{"compound": "TaW2TiSi4", "space_group": "Pmm2, no. 25", "method": "LDA", "remark": "doubtful: it includes the strain energy of another functional's geometry", "formation energy [eV/atom]": -0.28}
{"compound": "ordered Cd0.25Zn0.25Hg0.5S0.25Te0.75", "space_group": "Amm2, no. 38", "system": "biaxially strained by -1.6% in the (001) plane", "method": "B3PW91", "computed band gap [eV]": 0.99}
{"compound": "HgAg2GeS4", "space_group": "I-42m, no. 121", "system": "biaxially strained by -3% in the (001) plane", "method": "mBEEF", "computed smallest direct gap [eV]": 0.849}
{"compound": "ordered Mg0.75Zn0.25S0.5Se0.5", "space_group": "R3m, no. 160", "method": "evGW0@r²SCAN", "computed band gap [eV]": 4.04}